First-principles data

bare AlN(10-10), recoil ejection of N from the surface, kick along the outward normal to the N atom, which has 3 N-Al bonds to the surface and is outermost, 0.93 nm² cell at 0 K, one trajectory after a recoil of 11.28 eV by r2SCAN molecular dynamics → elevation of N relative to its starting height at an elapsed time of 51.02 fs 3.57 Å, elevation of N relative to its starting height at an elapsed time of 61.87 fs 4.01 Å, elevation of N relative to its starting height at an elapsed time of 75.2 fs 4.51 Å